{"compound": "bixbyite (Ia-3) In2O3 with a hydroxylated (111) face carrying bridging OH at an areal density of 3.4 nm⁻²", "system": "Sn atom (in C6H18N3Sn; bonded to 3 N, and to O of the surface) of the adsorbed product of the step O-H* + Sn(NMe2)4 → O-Sn(NMe2)3* + HNMe2, coverage 0.56 per nm²", "method": "PBEsol ΔSCF on r²SCAN+rVV10 geometries", "remark": "not checked against measurements; the product may have lower forms", "Sn 3d5/2 core-level binding-energy shift relative to Sn with 4 N neighbours in gaseous TDMASn [eV]": -0.47}